crystal; space group; theory; K_0 [GPa]
C2Pt2Ti3; No. 186; r2SCAN; 219
NaZn3GaTeSe4; P212121; r²SCAN+rVV10; 49
TiRe4Si5; Cmmm; r2SCAN; 262
TaW3Bi; P4/nmm; r²SCAN+rVV10; 97
CsTa8Te12; No. 2; r²SCAN+rVV10; 32
InAl3N4; Pmn21; r2SCAN; 191
F2La3N2; No. 166; r²SCAN+D4; 57
Bi8Pd3Rh; No. 148; r²SCAN+rVV10; 87
perovskite O3SrV; -; r²SCAN+rVV10; 203
ordered CoSe0.5S1.5; No. 148; r2SCAN; 109
CuH3MgO3; No. 19; r²SCAN+U+rVV10; 48
PdGaSn; F-43m; r2SCAN; 96
NiY2Zn; No. 38; r2SCAN; 68
GaLi7Nb2O10; No. 2; r2SCAN; 111
BaCu2Si; No. 194; r2SCAN; 65
Ti7Pt8InSi8; F-43m; r2SCAN; 174
HfOsReTaV2; No. 8; r2SCAN; 249
Hf2N2Te; No. 194; r2SCAN; 151
B2 AuMg; -; r2SCAN; 93
KNd12Co12Si12; Cmmm; r²SCAN+rVV10; 32
Hg(OH)F; P212121; r²SCAN+rVV10; 48
HoNaO2; No. 166; r2SCAN; 94
TlUO3; Pm-3m; r2SCAN; 148
NiTa; No. 63; r2SCAN; 231